Simulation summary

rev-vdW-DF2//r2SCAN+rVV10 run on amorphous HfO2 surface with an OH density of 6.7 nm⁻², reaction Hf(NMe2)4 → HfC8H24N4(H)* (in which the surface's O-H bond parts, with what it took from the surface in brackets; Hf(NMe2)4 = tetrakis(dimethylamido)hafnium) at a full inhibitor layer of acetylacetone (enol) (bound by Hacac + OH* → C5H7O2* + H2O; 3.3 per nm²), less one molecule per cell,, 1.19 nm² supercell (remark: not checked against measurements; from a constrained structure, not a true saddle; one patch of a glass that a learned potential made; the top may be a constrained point on the way into the layer) finished: ΔE‡ relative to the separated reactants = -0.04 eV, change in transition-state energy due to the inhibitor (inhibited − uninhibited, most favorable site on each) = 1.83 eV
ωB97M-V/SMD//B3LYP-D4 with 12 explicit outer waters run on [Ta(H2P2O7)(OH)3(H2O)] in aqueous solution, octahedral, singlet, ligand bound by 2 phosphoryl O, protonated at phosphoryl O ×2; ligand, in any protonation state: pyrophosphate finished: total outer-water charge (IAO) = 0.41 e